With RPBE ΔSCF on r²SCAN+rVV10 geometries, we obtain for an O atom (bonded to H and C, and to W of the surface) of intact adsorbed BuOH on bare (110)-oriented tungsten surface (areal coverage of 0.88 per square nanometer) (remark: its lab check passed, but had no case like this) an O 1s core-electron binding energy (CEBE) from EF on a scale anchored to one measured line of 533.49 eV.